Computed values

Al2B (space group P2/m) by DFT (r2SCAN) → ΔHf 0.01 eV atom⁻¹
YPdGe (space group Imm2) by DFT (r2SCAN) → V/N 19.4 Å3/atom
Ti5NiSb2 (space group I4/mcm) by DFT-PBEsol → calculated band-gap energy 0.00 eV
TaMoMn4Al2 (space group P4/mmm) by DFT (r2SCAN) → bulk modulus B0 121 GPa
Mn2GaGe (space group P4/mmm) by DFT (r2SCAN) → V/N 14.8 Å3/atom
Sr4Y4Mn2Fe3Zr3O24(010) (space group P2_1/c) by DFT (r2SCAN) → E_surf 1.18 J m-2
Sc3In3N2O2F20 (space group P-1) by DFT (r2SCAN) → ΔHf -2.92 eV atom⁻¹
Y2BiNiO6 (space group P1) by r2SCAN+U+rVV10 → E_compound − E_competing phases 54 meV per atom
FeVO3 (space group R-3), start: HSE06 by spin-polarised G0W0 from HSE06 → height of the lowest empty d state above the conduction band bottom from one-shot GW on top of HSE06 0.00 eV
La2In3N5 (space group P2_1) by DFT (r2SCAN) → volumetric mass density 6.44 g/cm^3, E_compound − E_competing phases 32 meV per atom, cohesive energy Ec 4.54 eV atom⁻¹
MnSnVO6 (space group Pbcn) by r2SCAN+U+rVV10 (remark: the magnetic order is undecided) → maximum on-site magnetic moment 4.03 Bohr magnetons, min(E_non-FM) − EFM 0.0 meV per magnetic atom
VSbO4 (space group I4_1md) by r2SCAN+U → volumetric mass density 5.94 g/cm^3 [experimental value: VSbO4 (P42/mnm): density = 5980 kg/m³]
ZnO (space group Pa-3) by DFT (r2SCAN) → shear modulus μ 51 GPa, modulus of elasticity in tension 137 GPa [experimental value: ZnO (P63mc): shear modulus = 44.2 GPa, Young's modulus = 123.5 GPa (polycrystal, 298 K)]
Ni2Sc2O5 (space group P-1) by r2SCAN+U → volumetric mass density 5.25 g/cm^3, E_compound − E_competing phases 61 meV per atom
Cs3Mn3InAsF9 (space group P-42_1m) by DFT (r2SCAN) → V/N 17.6 Å3/atom
Sr2Al2O5 (space group Cc) by DFT (r2SCAN) → ΔHf -3.23 eV atom⁻¹
BaSbTe3 (space group P21/c), (001) surface by DFT (r2SCAN) (remark: perhaps lowered by a distortion) → E_surf 0.23 J m-2
Nb3V2O8 (space group P-1) by DFT (r2SCAN) → ΔHf -2.61 eV atom⁻¹
NaOsSiO5 (space group C2/c) by hybrid DFT (HSE06) → net magnetic moment μ 0.00 μ_B/atom
TiSnO2 (space group P2_1) by r2SCAN+U+rVV10 → net magnetic moment μ 0.00 μ_B/atom
Ti2Pb(11-20) (space group P6_3/mmc) by DFT (r2SCAN) → E_surf 1.17 J m-2
CoMnO2(BO3) (space group P-1) by r2SCAN+U → volumetric mass density 5.03 g/cm^3, E_compound − E_competing phases 52 meV per atom
Cr3Pd (space group Cmmm) by DFT (r2SCAN) → net magnetic moment μ 0.00 μ_B/atom
ZnGaSi2P4 (space group C2) by r2SCAN+rVV10 → calculated Eg^dir 1.37 eV